Formula, Space group, Case, Functional, Surface energy [J m⁻²]
BiMnO5As(1 1 -1) surface, "P-1, No. 2", -, r²SCAN+U, 0.59
Mn8Ir, I4/mmm, (310) surface, DFT (r2SCAN), 1.87
dihafnium nitride(2 1 0) surface, "P42/mnm, No. 136", -, DFT (r2SCAN), 2.18
thorium tungsten boride (ThWB4), "Cmmm, No. 65", (1 3 1) face, DFT (r2SCAN), 2.27
lanthanum iridium germanide (LaIr2Ge2), "P4/nmm, No. 129", (1 0 2) face, DFT (r2SCAN), 1.44
Cd3BeSe4, P-43m, (100) surface, r²SCAN+rVV10, 0.65
Sc2TeS2, Immm, (010) surface, DFT (r2SCAN), 0.41
iron rhodium germanide (Fe4RhGe), "P4/mmm, No. 123", (1 1 0) face, DFT (r2SCAN), 1.76